Tl2SrSnCl6 [R3] by r²SCAN+rVV10 -> shortest Sn–Cl bond length 2.75 angstrom, shortest Sr–Cl bond length 2.86 angstrom, shortest Tl–Cl bond length 3.14 angstrom
Rb2BeMnS4 [Fddd] by r²SCAN+rVV10 -> energy above the hull (EAH) 68 meV atom⁻¹, energy of cohesion 3.80 eV per atom, ρ 2.95 g/cc
B14BeMg [Imma] by r²SCAN shifted to the HSE06 gap -> calculated absorption onset energy minus bandgap 0.88 eV, direct absorption edge (α = 10 μm⁻¹) 2.94 eV, direct contribution to the absorption coefficient at 589 nm 0.00 per μm, maximum theoretical PV efficiency for a 0.5-micrometer-thick absorber (direct absorption only) 8.5 %
Au8CaZn4 [I4/mmm] by r²SCAN -> average Ca Bader charge 1.49 e, average Au Bader charge -0.46 e, average Zn Bader charge 0.55 e
AlCu5Zr2 [Pbam] by r²SCAN -> zirconium 4d occupation number per atom 3.2, band center ε_4d − EF of occupied Zr states -2.11 eV, copper 3d occupation number per atom 9.7, band center ε_3d − EF of occupied Cu states -3.40 eV, aluminum 3p occupation number per atom 2.8, band center ε_3p − EF of occupied Al states -3.45 eV
BaN3V [Cmcm] by r²SCAN -> optical dielectric constant (real part, 633 nm) 4.7, imaginary dielectric function ε2(633 nm) 15
LaMgPd [Pnma] by r²SCAN -> shortest Mg–Pd bond length 2.84 angstrom, shortest La–Pd bond length 3.05 angstrom
Zr2TiNi2Pd2As4 [Pm] by r²SCAN -> Zr 4d partial density of states at the Fermi level per eV per Zr atom 0.17, Ti 3d partial density of states at the Fermi level per eV per Ti atom 0.27, Ni 3d partial density of states at the Fermi level per eV per Ni atom 0.14, Pd 4d partial density of states at the Fermi level per eV per Pd atom 0.060, As 4s partial density of states at the Fermi level per eV per As atom 0.003, As 4p partial density of states at the Fermi level per eV per As atom 0.061
I5KSn2 [I4/mcm] by r²SCAN+rVV10 -> ∂Eg/∂p -85.0 meV/GPa, calculated ∂Eg/∂(ln V) 1.19 eV, calculated V(∂Eg^dir/∂V) 2.87 eV, bulk modulus −V(∂P/∂V) 14.0 GPa
ordered Hf2In0.5Al0.5C [P-6m2] by r²SCAN -> Hf 5d partial density of states at the Fermi level per eV per Hf atom 0.39, In 5s partial density of states at the Fermi level per eV per In atom 0.028, In 5p partial density of states at the Fermi level per eV per In atom 0.11, Al 3p partial density of states at the Fermi level per eV per Al atom 0.12, C 2p partial density of states at the Fermi level per eV per C atom 0.031
NbVW2 [Immm] by r²SCAN -> worst-axis resistivity scaling figure of merit ρ0 × λ 7.60 ×10⁻¹⁶ Ω m²
FePt5Ti4 [P4/mmm] by r²SCAN -> density of electronic states at εF 0.82 per eV per atom
SbSeTh [P4/nmm] by r²SCAN+rVV10 -> enthalpy of formation -1.47 eV per atom
BaMg2AgSi [I4mm] by r²SCAN -> C11 90.1 GPa, C12 18.6 GPa, C13 33.4 GPa, C33 68.1 GPa, C44 30.1 GPa, C66 24.4 GPa
NiSe2TeY4 [P2/m] by r²SCAN+rVV10 -> bare intraband plasma frequency ħω_p 2.64 eV, lowest bare plasma energy over all polarisations 2.29 eV, energy of the lowest-lying plasmon 15.64 eV, solar absorptivity of the opaque material 59 %, luminous transmittance of a 10 nm thick film 54 %, hyperbolic window width 0.00 eV
C3H9N9O [P2_1] by r²SCAN+rVV10 -> electric field gradient Vzz at O -13.0 ×10²¹ V/m², (Vxx − Vyy)/Vzz at the O site 0.67, abs(CQ) for O 8.06 MHz, highest ν_NQR(O) 2.25 MHz
MgO6TiW [P-31c] by r²SCAN -> average Mg Bader charge 1.79 e, average Ti Bader charge 2.33 e, average W Bader charge 3.14 e, average O Bader charge -1.21 e
C2Nb4SnZn [P-6m2] by r²SCAN -> niobium 4d occupation number per atom 4.2, band center ε_4d − EF of occupied Nb states -3.13 eV, zinc 3d occupation number per atom 9.9, band center ε_3d − EF of occupied Zn states -6.96 eV, tin 5s occupation number per atom 1.3, band center ε_5s − EF of occupied Sn states -8.20 eV
AsBMg2Pd6 [P-1] by r²SCAN -> average interband ε₂ between 800 and 2500 nm 33
BaCeMoN4 [P2_1/m] by r²SCAN shifted to the HSE06 gap -> n(589 nm, E ⊥ ab) 2.65, n (E ∥ b, λ = 589 nm) 3.03, refractive index at 589 nm for light polarized along a 3.22
SeTi3 [I-4] by r²SCAN -> bare intraband plasma frequency ħω_p 1.50 eV, lowest bare plasma energy over all polarisations 1.23 eV, energy of the lowest-lying plasmon 19.88 eV, −ε′/ε″ (633 nm) 0.02, solar absorptivity of the opaque material 42 %, luminous transmittance of a 10 nm thick film 21 %
CCoGaSc2 [P4/mmm] by r²SCAN -> average Sc Bader charge 1.58 e, average Co Bader charge -0.01 e, average Ga Bader charge -1.35 e, average C Bader charge -1.81 e
Li6PdH8 [Fm-3m] by HSE06 -> calculated band-gap energy 0.00 eV
NiRh2Sc3 [P4/mmm] by r²SCAN -> bare intraband plasma frequency ħω_p 4.85 eV, lowest bare plasma energy over all polarisations 4.24 eV, energy of the lowest-lying plasmon 11.65 eV, −ε′/ε″ (633 nm) 0.49, solar absorptivity of the opaque material 41 %, luminous transmittance of a 10 nm thick film 49 %
IrNbSn [F-43m] by r²SCAN -> tin 5p occupation number per atom 2.9, VBM-referenced center of mass of the occupied Sn 5p partial DOS -2.81 eV
F5OPRb2 [I4mm] by r²SCAN shifted to the HSE06 gap -> ordinary refractive index at 589 nm 1.43, refractive index at 589 nm for light polarized along c 1.44
Au5Cs7O2 [Immm] by r²SCAN shifted to the HSE06 gap -> calculated absorption onset energy minus bandgap 0.69 eV, direct absorption edge (α = 10 μm⁻¹) 3.72 eV, direct contribution to the absorption coefficient at 589 nm 0.21 per μm, maximum theoretical PV efficiency for a 0.5-micrometer-thick absorber (direct absorption only) 10.9 %
Y2Pd2Sn [Immm] by r²SCAN -> optical dielectric constant (real part, 633 nm) -5.1, imaginary dielectric function ε2(633 nm) 16
Cs2Mo3O12Zr [C2/c] by r²SCAN -> enthalpy of formation -2.48 eV per atom
NaIn2MoF8 [C2/m] by r²SCAN+U -> average Bader volume of Na 8.5 Å^3, average Bader volume of In 17.7 Å^3, average Bader volume of Mo 13.3 Å^3, average Bader volume of F 16.2 Å^3
Mg7Sb [Fm-3m] by r²SCAN -> Sb 5s partial density of states at the Fermi level per eV per Sb atom 0.018, Sb 5p partial density of states at the Fermi level per eV per Sb atom 0.39
CuO7P2Pd [C2/c] by r²SCAN -> C46 16.2 GPa